DFT results

- Ag2HgGeSe2Te2 [Fmm2], +3% uniaxial strain along [100]: DFT-LDA E_strain 2.701 meV atom⁻¹, uniaxial tensile stress (negative in compression) 1.016 GPa
- Au2AgIn2Sn [P-4m2], -2.25% biaxial strain in the (001) plane, other dimensions held: r²SCAN (remark: doubtful) E_strain 12.20 meV atom⁻¹
- Ta5Fe [P4/mmm], +1.2% biaxial strain in the (100) plane: PET-OMat-S (machine-learned potential) E_strain 3.003 meV atom⁻¹, mean biaxial stress (tension positive) 2.325 GPa
- Ga2Al2As3Sb [Cmm2], +3% uniaxial strain along [010]: GFN1-xTB (tight binding) E_strain 4.321 meV atom⁻¹, uniaxial tensile stress (negative in compression) 1.890 GPa